Crystal	Method	Remark	Formation energy [eV/atom]
glassy AsTeSe (atomic ratio As:Te:Se = 23:40:37)	r2SCAN+D3	a learned potential made the glass	0.0472
glassy Si18.3Sc11.4Mg8.4O62	DFT-r2SCAN	a learned potential made the glass	-3.145
amorphous Sb24Ga12Ge11.5Te44.1Se8.4	r2SCAN+D3	a learned potential made the glass	-0.0981
amorphous Al44Y29Si27 oxide	DFT-r2SCAN	a learned potential made the glass	-3.278
glassy Al19.6La15.7Si3.9O60.8	DFT-r2SCAN	a learned potential made the glass	-3.372
glassy Al27.3Y6.6Si5.1O61	DFT-r2SCAN	a learned potential made the glass	-3.211
amorphous As24Ge11.5Sb10Se54.5	r2SCAN+D3	a learned potential made the glass	-0.0991
amorphous As40Se45S15	r2SCAN+D3	a learned potential made the glass	-0.0353
glassy AsSbSe (atomic ratio As:Sb:Se = 24:14:62)	r2SCAN+D3	a learned potential made the glass	-0.0657
amorphous As27Si11Ge5Te46.7Se10.3	r2SCAN+D3	a learned potential made the glass	0.0254
glassy GeAsTeSe (atomic ratio Ge:As:Te:Se = 14:27:48.4:10.6)	r2SCAN+D3	a learned potential made the glass	0.0589
glassy GeSiTeSe (atomic ratio Ge:Si:Te:Se = 22:6:43.9:28.1)	r2SCAN+D3	a learned potential made the glass	-0.0726
glassy Si–Ta–O–N (25.9 at.% Si, 10.1 at.% Ta, 38.4 at.% O and 25.6 at.% N)	DFT-r2SCAN	a learned potential made the glass	-2.057
amorphous Sb24Ga12Ge11.5Se52.5	r2SCAN+D3	a learned potential made the glass	-0.267
glassy GeSbTe (atomic ratio Ge:Sb:Te = 18:11:71)	r2SCAN+D3	a learned potential made the glass	0.0419
glassy AsTeSe (atomic ratio As:Te:Se = 24:48.6:27.4)	r2SCAN+D3	a learned potential made the glass	0.0702